Computed values

Calculations on orthorhombic BaSrO4 [No. 65] ((100) biaxial strain, ε∥ = +1%, ε⊥ = 0) with RS-DDH yield a theoretical Eg^dir of 5.504 eV.

Calculations on TeS [P1] (-1% biaxial strain in the (001) plane) with GGA-PBEsol (remark: doubtful) yield a mean electronic dielectric constant ε∞ of 23.79 and a n∞ (orientational average) of 4.878.

With GGA-PBEsol, we obtain for RbNaZnO2 [C2/c] (on the lattice of KNaZnO2) a lowest optical phonon frequency at Γ (imaginary shown as negative) of 54.37 cm⁻¹.

With MACE-MPA-0 (machine-learned potential), we obtain for rhombohedral CaCu4Bi2 [No. 166] (remark: without LO-TO splitting) a highest optical phonon frequency at Γ of 165 cm⁻¹.

With r²SCAN, we obtain for orthorhombic YMoN3 [No. 40] ((010) plane strained biaxially by +0.75%) a theoretical energy gap of 1.27 eV.

Calculations on CdAl4Sb4Se [R3m] with GGA-PBEsol yield an average volume per atom of 28.9 Å³/atom.

With HSE, we obtain for tetragonal Cs2SeI4 [No. 139] an average volume per atom of 54.2 Å³/atom.

Calculations on monoclinic HgSbP [No. 8] (-0.8% [010] uniaxial strain) with r²SCAN+D3(BJ) yield a lowest optical phonon frequency at Γ (imaginary shown as negative) of 25.18 cm⁻¹.